Computed values

According to transition-state theory on HSE06-D3(BJ)//r2SCAN+rVV10, the reaction O-Sn(NMe2)3* + O3 → O-Sn(NMe2)2(NMeCH2-OOOH)* (oxidant's insertion; following O-H* + Sn(NMe2)4 → O-Sn(NMe2)3* + HNMe2; the grafted Sn is bonded to one O of the surface) on silanol-terminated SiO$_{2}$(101) in the α-cristobalite structure, α$_{OH}$ = 4.9 OH/nm² (single silanols only) (periodic surface cell, 1.63 nm²) (remark: not checked against measurements; a higher saddle may lie on the way; a lower path may exist; an electron probably moves on adsorption; one determinant describes ozone poorly; the surface has already gained unpaired spins) has a log10 of the rate constant of crossing the barrier in s⁻¹ (from the adsorbed state, 100 °C) of 7.5, a log10 of the rate constant of crossing the barrier in s⁻¹ (from the adsorbed state, 200 °C) of 8.7, a log10 of the rate constant of crossing the barrier in s⁻¹ (from the adsorbed state, 300 °C) of 9.5 and a log10 of the rate constant of crossing the barrier in s⁻¹ (from the adsorbed state, 400 °C) of 10.0. According to B2GP-PLYP-D3(BJ)//ωB97X-D3(BJ), the gas-phase ion-pair dissociation e⁻ + BCl$_{3}$(NH$_{3}$) → BCl$_{2}$(NH$_{3}$)⁺ + Cl⁻ + e⁻ (remark: not checked against measurements) has a thermochemical threshold energy at 0 K of 6.94 eV. At the LC-ωPBE-D3(BJ)/SMD//B3LYP-D4 with no outer waters and a literature proton hydration energy level, [Ru(NH$_{3}$)$_{4}$(H$_{2}$O)$_{2}$]²⁺(aq) ⇌ [Ru(NH$_{3}$)$_{4}$(OH)(H$_{2}$O)]⁺(aq) + H⁺(aq) (remark: the same calculation in ωB97M-V/SMD missed its lab check; the method's mean absolute error on like measurements is 4.1 log units) shows a pKa at 25 °C of 16.8. At the rev-vdW-DF2//r2SCAN+rVV10 level, the reaction Si(nPr)Cl3 → SiC3H7Cl2* + Cl* (Si(nPr)Cl3 = trichloro(propyl)silane) on amorphous Al$_{2}$O$_{3}$ film surface with an areal OH density of 7.2/nm² (simulation cell cross-section 1.11 nm²) (remark: r2SCAN+rVV10 missed its lab check on barriers; one patch of a glass that a learned potential made; the slab has a lower form) shows a transition-state energy (relative to the separated reactants) of -0.31 eV. According to DFT-PBEsol, Zn segregated at the Σ9 (221)[1$\bar{1}$0] symmetric tilt grain boundary in fcc Cu (one solute per 0.77 nm² of boundary area) (remark: the same calculation in r2SCAN missed its lab check) has a segregation energy from a substitutional site in bulk Cu (negative if bound) (most stable site) of -0.06 eV. At the HSE06 on r2SCAN geometries level, a Zn atom (bonded to 4 O at 1.95 to 2.04 Å) in amorphous InGaZnO$_{4}$ quenched at 270 K/ps (melt-quench model no. 1, without defects) (remark: such values missed their lab check; a learned potential made the glass) shows a quadrupole coupling C_Q of ⁶⁷Zn of 13.1 MHz. At the harmonic transition-state theory on rev-vdW-DF2 level, the reaction Ru(cymene)(chd)* → Ru(cyclo[C(CH(CH3)2)CHCHC(CH2)CHCH])(chd)* + H* on Ru(0001) precovered with 0.6 cymene per nm² (1.59 nm² cell, chd: 1,3-cyclohexadiene, cymene: p-cymene) (remark: this method missed its lab check on clean surfaces' barriers; any barrier to entering the layer is left out; may be too fast, as any rise to the separated fragments isn't counted) shows a log10 of the reaction probability per collision from the gas (300 °C, if the layer doesn't block it) of 0.0. At the DFT-PBEsol level, polar orthorhombic (Pca21) Hf0.5Zr0.5O2 with Bi on 18.8% of the cation sites and compensating vacancies on 4.69% of the O sites (stress-free, one quasi-random Hf13Zr13Bi6O61 cell) (remark: the polar phase is strongly distorted) shows a mean static permittivity (at fixed strain) of 30.7, a static permittivity along the long axis a (at fixed strain) of 27.9, a static permittivity along b (at fixed strain) of 32.2 and a static permittivity along the polar axis c (at fixed strain) of 32.1.